DFT results

formula & space group & case & functional & remark & result \\
\hline
HfO2 & Pca21 & Sr on Hf's site next to Ta on Hf's site, charge 0, spin 1/2, about C1 symmetry, nucleus: Sr with 8 O at 2.31 to 3.05 Å, part of the defect, 2.32 Å from the atom with the most spin & DFT-HSE06 & this charge is never the stable one; the electron may be partly the host's own & net spin on the atom (in its Voronoi cell) 0.022 electrons; net s spin on the atom (in its PAW sphere) 0.007 electrons; net p spin on the atom (in its PAW sphere) 0.013 electrons; net d spin on the atom (in its PAW sphere) 0.013 electrons; net f spin on the atom (in its PAW sphere) 0.003 electrons \\
4H-silicon carbide & - & pair made of a substitutional vanadium impurity at the silicon site and a substitutional aluminum impurity at the silicon site, 4H polytype, charge -1, spin 1/2, on the hexagonal site of Si and the quasi-cubic site of Si, about Cs symmetry, nucleus: Si with 4 C at 1.86 to 1.89 Å, 3.1 Å from the atom with the most spin, mean of 4 alike & DFT-HSE06 & - & net spin on the atom (in its Voronoi cell) 0.007 electrons; net s spin on the atom (in its PAW sphere) 0.003 electrons; net p spin on the atom (in its PAW sphere) 0.004 electrons \\
diamond cubic Si & Fd-3m & Au on Si's site next to interstitial Na, charge -1, spin 1/2, about C1 symmetry, nucleus: Si with 3 Si at 2.32 to 2.40 Å, 1 Au at 2.46 Å and 1 Na at 2.76 Å, 3.85 Å from the atom with the most spin & r²SCAN on HSE06 geometries & - & net spin on the atom (in its Voronoi cell) 0.069 electrons \\
ordered Hf$_{0.5}$Zr$_{0.5}$O$_2$ & Pc & pair made of hydrogen at an interstitial site and a substitutional tungsten impurity at the hafnium site, polar orthorhombic phase, Hf and Zr in alternate (001) planes, charge -2, spin 1/2, about C1 symmetry, nucleus: Zr with 7 O at 2.03 to 2.35 Å, 3.76 Å from the atom with the most spin & r²SCAN on HSE06 geometries & - & net spin on the atom (in its Voronoi cell) 0.006 electrons \\